Simulation summary

When a free-standing (101) nanofilm (thickness 0.83 nm) of Al3Zr intermetallic [I4/mmm] (D0₂₃, 17 atomic layers, symmetric Al termination, cleaved 0.49 Å above the next Al plane, 300 K, transport along [1-1-1]) is calculated with PBEsol on rescaled r²SCAN geometries (remark: not checked against measurements), the conductance per unit width in the ballistic limit (Fermi energy shifted by -0.2 eV) is 3.90 G₀/nm, the conductance per unit width in the ballistic limit (Fermi energy shifted by -0.1 eV) is 3.46 G₀/nm, the conductance per unit width in the ballistic limit (Fermi energy shifted by +0.1 eV) is 3.50 G₀/nm and the conductance per unit width in the ballistic limit (Fermi energy shifted by +0.2 eV) is 3.85 G₀/nm.